bare In0.5Ga0.5As(110) following chlorine adsorption, 16.5 × 10¹⁴ cm⁻² Cl added, periodic surface cell, 1.46 nm² in area / HSE06//r2SCAN+rVV10 (remark: a rebuilt layer, which a real surface needn't reach; r2SCAN+rVV10 missed its lab check on level shifts; the alloy is an ordered stand-in) / HOMO level of the slab's upper half relative to vacuum -7.63 eV / lowest unoccupied eigenvalue of the upper half of the slab, aligned to the vacuum level -5.91 eV
amorphous In-Zn oxide (In:Zn = 1:2), O atom (bonded to 2 In and 2 Zn; 2.83 Å from the defect) at interstitial H (charge +1; as a hydroxyl; nearest metals Zn at 2.3 Å, Zn at 2.5 Å, In at 2.7 Å, In at 2.7 Å and In at 2.7 Å) / r2SCAN (remark: such values missed their lab check; a learned potential made the glass) / C_Q(¹⁷O) -3.98 MHz / quadrupolar asymmetry parameter ηQ 0.34
gas-phase protolysis Pt(MeCp)(CH3)2Cl + HCl → Pt(MeCp)(CH3)Cl2 + CH4 / ωB97M-V//ωB97X-D3(BJ) (remark: this method missed its lab check on transition metals' reaction enthalpies) / heat of reaction ΔH at 298 K -51.2 kJ mol⁻¹ / molar Gibbs energy change on reaction at 100 °C and a pressure of 1 bar -48.0 kJ mol⁻¹ / molar Gibbs energy change on reaction at 200 °C and a pressure of 1 bar -47.2 kJ mol⁻¹ / molar Gibbs energy change on reaction at 300 °C and a pressure of 1 bar -46.3 kJ mol⁻¹ / molar Gibbs energy change on reaction at 400 °C and a pressure of 1 bar -45.3 kJ mol⁻¹
(Mg, Ta) co-doped SrZrO3 perovskite (1 Mg and 2 Ta on Zr sites per 8 f.u.), most stable ordering found, relaxed to zero stress, space group P-1, pc axes ordered a ≤ b ≤ c, single domain at 0 K, clamped lattice / PBEsol (remark: the same calculation in r2SCAN+rVV10 missed its lab check) / lowest principal static k-value 34.5 / second-largest eigenvalue of the total (electronic + ionic) dielectric tensor 37.9 / largest principal static dielectric constant 48.2